Calculated properties

Compound	Symmetry	System	Theory	Result
monoclinic Na2MgHfP2O12S	Cc, no. 9	(1 0 -1) surface plane	DFT (r2SCAN)	surface energy 0.7 J/m²
Y3AlO6	Cmc21	-	r2SCAN0, of the electrons alone, at long wavelengths	birefringence 0.018; refractive index 1.839